DFT results

crystal & space group & case & functional & remark & result \\
\hline
CsRb3Br4F4 & Amm2, orthorhombic & - & PET-MAD-S 1.6 (machine-learned potential) & - & volume 27.9 Å³ per atom \\
Ge3Si7C2 & P3m1, trigonal & - & GFN1-xTB (tight binding) & - & density of states within about 0.4 eV of the Fermi level 0.146 states/eV per atom \\
Zr4I8BrCl3 & Cm, monoclinic & - & HSE06+D3 & - & volume 38.4 Å³ per atom \\
Ta4FeCo & I422, tetragonal & neutral H(i) center, 24-atom supercell & HSE06 & - & density of states within about 0.4 eV of the Fermi level 0.645 states/eV per atom \\
Ti2Cr2C3 & C2/m & (001) surface, 9.6 Å film & r2SCAN & doubtful: the cells may be in different spin or electronic states, so their differences needn't come from the stated change & density of states within about 0.2 eV of the Fermi level 0.435 states/eV per atom \\
Sr2VN3 & C2/c, monoclinic & Sn(V) center, 1 out of 4 & MACE-MPA-0 (machine-learned potential) & - & substitution energy 4.33 eV \\
LaTaN2O & P21/m & - & MACE-MPA-0 (machine-learned potential) & - & formation energy -2.01 eV per atom \\
Pt9Zn2Sn & P4/mmm & - & HSE06 & - & density of states within about 0.4 eV of the Fermi level 0.536 states/eV per atom \\